Computed values

Q: What does LDA give for MoWO6 in Pm (remark: doubtful: it includes the strain energy of another functional's geometry)?
A: The total energy with respect to the P21/m configuration with 0% unlike-atom pairs is -1.384 meV/atom.

Task: estimate the LDA result for HgCdCl2Br2 in P2_1/m (P21/m order with 67% unlike pairs) (remark: doubtful: it includes the strain energy of another functional's geometry).
Answer: total energy with respect to the P21/m configuration with 0% unlike-atom pairs 0.371 meV/atom